Calculated properties

Sr2HfSnO6 (space group P4/m); MACE-MPA-0 (machine-learned potential); single-crystal elastic constant C44: 87.94 GPa; ν_VRH: 0.243; polycrystalline longitudinal sound velocity: 6.220 km s⁻¹; polycrystalline shear wave velocity: 3.622 km s⁻¹; elastic Debye temperature θ_D: 498.6 K
trigonal Cd₂HgTe₃ (space group P3m1, No. 156); Stillinger-Weber (force field); single-crystal elastic constant C44: 16.25 GPa; ν_VRH: 0.315; polycrystalline longitudinal sound velocity: 3.174 km s⁻¹; polycrystalline shear wave velocity: 1.650 km s⁻¹; elastic Debye temperature θ_D: 169.9 K
trigonal Hg₆Se₅Te (space group P3m1, No. 156); SevenNet-0 (machine-learned potential); single-crystal elastic constant C44: 7.59 GPa; ν_VRH: 0.408; polycrystalline longitudinal sound velocity: 2.593 km s⁻¹; polycrystalline shear wave velocity: 1.020 km s⁻¹; elastic Debye temperature θ_D: 108.5 K
cubic O₈SnZn₆ (space group Fm3̄m, No. 225); LDA; single-crystal elastic constant C44: 82.24 GPa; ν_VRH: 0.329; polycrystalline longitudinal sound velocity: 6.081 km s⁻¹; polycrystalline shear wave velocity: 3.071 km s⁻¹; elastic Debye temperature θ_D: 472.1 K
trigonal AgAlCo (space group P3m1, No. 156); EAM (force field); single-crystal elastic constant C44: 41.14 GPa; ν_VRH: 0.343; polycrystalline longitudinal sound velocity: 5.209 km s⁻¹; polycrystalline shear wave velocity: 2.544 km s⁻¹; elastic Debye temperature θ_D: 345.5 K
cubic palladium (Pd) (space group Fm3̄m, No. 225); PBE+rVV10L; single-crystal elastic constant C44: 69.92 GPa [experimental value: C44 71.73 GPa (cubic, single crystal, 300 K)]
tetragonal ScVZn₂ (space group P4/mmm, No. 123); SevenNet-l3i5 (machine-learned potential); single-crystal elastic constant C44: 75.01 GPa; ν_VRH: 0.374
tetragonal O₄S₂Sn₂TiZr (space group I4mm, No. 107); MACE-MPA-0 (machine-learned potential); single-crystal elastic constant C44: 20.69 GPa
rhombohedral AsSb₇ (space group R3m, No. 160); MACE-MPA-0 (machine-learned potential); single-crystal elastic constant C44: 12.72 GPa; ν_VRH: 0.328; polycrystalline longitudinal sound velocity: 2.983 km s⁻¹; polycrystalline shear wave velocity: 1.509 km s⁻¹; elastic Debye temperature θ_D: 159.9 K
Co3Pd (space group P-6m2); EAM (force field); single-crystal elastic constant C44: 52.89 GPa; ν_VRH: 0.355; polycrystalline longitudinal sound velocity: 5.132 km s⁻¹; polycrystalline shear wave velocity: 2.431 km s⁻¹; elastic Debye temperature θ_D: 353.6 K
hexagonal Co₂CuNi (space group P6̄m2, No. 187); EAM (force field); single-crystal elastic constant C44: 53.91 GPa; ν_VRH: 0.316; polycrystalline longitudinal sound velocity: 5.268 km s⁻¹; polycrystalline shear wave velocity: 2.730 km s⁻¹; elastic Debye temperature θ_D: 405.8 K
hexagonal Fe₄HfTa (space group P6₃mc, No. 186); PET-OMat-S (machine-learned potential); single-crystal elastic constant C44: 59.24 GPa
rock-salt TiN (space group Fm-3m); LDA; single-crystal elastic constant C44: 177.9 GPa; ν_VRH: 0.228; polycrystalline longitudinal sound velocity: 10.35 km s⁻¹; polycrystalline shear wave velocity: 6.143 km s⁻¹; elastic Debye temperature θ_D: 970.4 K [experimental value: C44 163 GPa (cubic), Poisson's ratio 0.25, longitudinal speed of sound 9.4 km/s (Brillouin scattering), transverse speed of sound 5.72 km/s (Brillouin scattering), Debye temperature 636 K (B1, calorimetric, computed per mole of metal atoms, not per mole of all atoms, low-temperature specific heat)]
delafossite copper indium oxide; r²SCAN; single-crystal elastic constant C44: 18.90 GPa; ν_VRH: 0.371; polycrystalline longitudinal sound velocity: 5.502 km s⁻¹; polycrystalline shear wave velocity: 2.492 km s⁻¹; elastic Debye temperature θ_D: 349.9 K
LiBiO3 (space group R-3c); SevenNet-l3i5 (machine-learned potential); single-crystal elastic constant C44: 63.49 GPa
tetragonal GeO₈SiSn₂ (space group P4̄m2, No. 115); rigid-ion Morse (force field); single-crystal elastic constant C44: 33.53 GPa; ν_VRH: 0.394; polycrystalline longitudinal sound velocity: 6.735 km s⁻¹; polycrystalline shear wave velocity: 2.818 km s⁻¹; elastic Debye temperature θ_D: 330.9 K